First-principles data

1. t-phase (P42/nmc) Hf0.5Zr0.5O2 with Gd and Ce dopants on 6.25% and 3.12% of the cation sites and compensating vacancies on 1.56% of the O sublattice, zero external stress, random alloy modelled by one Zr15Hf14Gd2CeO63 SQS: HSE06 on r²SCAN+rVV10 geometries (remark: not checked against measurements; 4f levels left out) shift of the highest occupied level from its position in the polar Pca2_1 phase, using anion alignment -0.08 eV, conduction band edge relative to that of the polar Pca21 phase, with levels aligned at the anions 0.29 eV
2. non-polar orthorhombic (Pbcn) ZrO2 with Sc on 12.5% of the cation sites and Nb on 12.5% of the cation sites, stress-free, one quasi-random Zr24Sc4Nb4O64 cell: HSE06 on r²SCAN+rVV10 geometries (remark: not checked against measurements) shift of the highest occupied level from its position in the polar Pca2_1 phase, using anion alignment -0.35 eV, conduction band edge relative to that of the polar Pca21 phase, with levels aligned at the anions 0.24 eV
3. Ce:ZrO2 in the antipolar Pbca phase, 18.8 cation% Ce, zero external stress, random alloy modelled by one Zr26Ce6O64 SQS: HSE06 on r²SCAN+rVV10 geometries (remark: not checked against measurements) shift of the highest occupied level from its position in the polar Pca2_1 phase, using anion alignment -0.09 eV, conduction band edge relative to that of the polar Pca21 phase, with levels aligned at the anions 0.01 eV
4. antipolar orthorhombic (Pbca) HfO2 with Ca on 3.12% of the cation sites and compensating vacancies on 1.56% of the O sites, stress-free, one quasi-random Hf31CaO63 cell: HSE06 on r²SCAN+rVV10 geometries (remark: not checked against measurements) shift of the highest occupied level from its position in the polar Pca2_1 phase, using anion alignment -0.09 eV, conduction band edge relative to that of the polar Pca21 phase, with levels aligned at the anions 0.15 eV
5. antipolar Pbca phase of HfO2 with Cd substituted on 9.38% of the cation sites and 4.69% of the O sites vacant for charge compensation, zero external stress, random alloy modelled by one Hf29Cd3O61 SQS: HSE06 on r²SCAN+rVV10 geometries (remark: not checked against measurements) shift of the highest occupied level from its position in the polar Pca2_1 phase, using anion alignment -0.10 eV, conduction band edge relative to that of the polar Pca21 phase, with levels aligned at the anions 0.14 eV
6. monoclinic (P21/c) ZrO2 with La on 6.25% of the cation sites, Al on 6.25% of the cation sites and compensating vacancies on 3.12% of the O sites, stress-free, one quasi-random Zr28La2Al2O62 cell: HSE06 on r²SCAN+rVV10 geometries (remark: not checked against measurements; the polar phase is strongly distorted) shift of the highest occupied level from its position in the polar Pca2_1 phase, using anion alignment -0.01 eV, conduction band edge relative to that of the polar Pca21 phase, with levels aligned at the anions -0.05 eV
7. antipolar Pbca HfO2 co-doped with 3.12% Gd and 3.12% Sc on the cation sublattice and charge-compensated by 1.56% vacancies on the O sublattice, zero external stress, random alloy modelled by one Hf30GdScO63 SQS: HSE06 on r²SCAN+rVV10 geometries (remark: not checked against measurements; 4f levels left out) shift of the highest occupied level from its position in the polar Pca2_1 phase, using anion alignment -0.12 eV, conduction band edge relative to that of the polar Pca21 phase, with levels aligned at the anions 0.31 eV
8. monoclinic (P21/c) HfO2 with La on 12.5% of the cation sites and Mo on 6.25% of the cation sites, stress-free, one quasi-random Hf26La4Mo2O64 cell: HSE06 on r²SCAN+rVV10 geometries (remark: not checked against measurements; the monoclinic phase is strongly distorted) shift of the highest occupied level from its position in the polar Pca2_1 phase, using anion alignment -0.07 eV, conduction band edge relative to that of the polar Pca21 phase, with levels aligned at the anions 0.12 eV
9. antipolar orthorhombic (Pbca) Hf0.5Zr0.5O2, stress-free, one quasi-random Hf16Zr16O64 cell: HSE06 on r²SCAN+rVV10 geometries (remark: not checked against measurements) shift of the highest occupied level from its position in the polar Pca2_1 phase, using anion alignment -0.13 eV, conduction band edge relative to that of the polar Pca21 phase, with levels aligned at the anions -0.18 eV
10. P42/nmc ZrO2 containing 3.12% uncompensated V_O per O site, Zr32O62 supercell, zero stress: HSE06 on r²SCAN+rVV10 geometries (remark: not checked against measurements) shift of the highest occupied level from its position in the polar Pca2_1 phase, using anion alignment 0.49 eV, conduction band edge relative to that of the polar Pca21 phase, with levels aligned at the anions 0.17 eV
11. t-Hf0.25Zr0.75O2 (P42/nmc), zero external stress, random alloy modelled by one Zr24Hf8O64 SQS: HSE06 on r²SCAN+rVV10 geometries (remark: not checked against measurements) shift of the highest occupied level from its position in the polar Pca2_1 phase, using anion alignment -0.21 eV, conduction band edge relative to that of the polar Pca21 phase, with levels aligned at the anions -0.01 eV
12. non-polar orthorhombic (Pbcn) HfO2 with Zr on 25% of the cation sites, with the dopants filling adjacent cation planes in turn, normal to the polar phase's b axis, Hf24Zr8O64 supercell, zero stress: HSE06 on r²SCAN+rVV10 geometries (remark: not checked against measurements) shift of the highest occupied level from its position in the polar Pca2_1 phase, using anion alignment -0.42 eV, conduction band edge relative to that of the polar Pca21 phase, with levels aligned at the anions 0.16 eV